[PBEsol] rock-salt ZnO (Fm-3m), Nb substituting for Zn, 1 in 16: substitutional energy = 1.03 eV
[HSE06] Cu3AsS4 (P-43m, no. 215), point defect Mo_Cu, 1 out of 12 (remark: doubtful: it includes the strain energy of another functional's geometry): substitutional energy = 0.66 eV